DFT results

formula; case; method; length of the newly formed Si-Si bond in the product [Å]; product-state bond length of the newly formed H–Si bond [Å]
clean Si(001)-2×1; reaction SiHCl3(g) → SiCl3* + H* (dissociative adsorption) at the two atoms of one dimer (bare Si and bare Si), 2.36 nm² cell; r²SCAN+rVV10; 2.34; 1.49